amorphous oxide with a metal composition of In:Ga:Zn = 2:3:1, In atom (bonded to 6 O; to 5 O without the defect; 2.71 Å from the defect) at interstitial H (charge +1; as a hydroxyl; nearest metals Ga at 2.6 Å, Zn at 2.6 Å, In at 2.7 Å, In at 2.7 Å and In at 2.7 Å) by r²SCAN (remark: not checked against measurements; a learned potential made the glass; the structure isn't a minimum in HSE06; includes a lasting rearrangement of the glass; without the cell's charged background, about 0.2 eV higher per unit of positive charge; with the core hole its sign may differ) → ΔEB(In 1s, initial state) with respect to the pristine-film In average -0.23 eV, initial-state In 1s core-level binding energy shift relative to the same atom in the defect-free structure -0.40 eV
amorphous InGaO_x (In/Ga = 2/1), In atom (bonded to 6 O; 3.34 Å from the defect) at interstitial H (charge -1; as H on metal; nearest metals In at 1.8 Å, In at 1.8 Å, Ga at 3.0 Å, Ga at 3.1 Å and In at 3.3 Å) by r²SCAN (remark: not checked against measurements; a learned potential made the glass; usually not the lowest form at this charge; without the cell's charged background, about 0.2 eV higher per unit of positive charge; with the core hole its sign may differ) → ΔEB(In 1s, initial state) with respect to the pristine-film In average -0.25 eV, initial-state In 1s core-level binding energy shift relative to the same atom in the defect-free structure -0.01 eV
amorphous oxide with a metal composition of In:Ga:Zn = 3:1:1, In atom (bonded to 6 O; to 5 O without the defect; 3.15 Å from the defect) at an O vacancy with one H 3.6 Å away (charge -1; as H on metal; the missing O was bonded to 3 In; the metals nearest to the vacant site are Ga at 1.7 Å, In at 1.7 Å, In at 2.3 Å, In at 3.1 Å and In at 3.1 Å) by r²SCAN (remark: not checked against measurements; a learned potential made the glass; it may ionize in a larger cell; metals trap two of the electrons, and in HSE06 such forms are almost never as stable as charge +1; without the cell's charged background, about 0.2 eV higher per unit of positive charge; with the core hole its sign may differ) → ΔEB(In 1s, initial state) with respect to the pristine-film In average -0.21 eV, initial-state In 1s core-level binding energy shift relative to the same atom in the defect-free structure -0.28 eV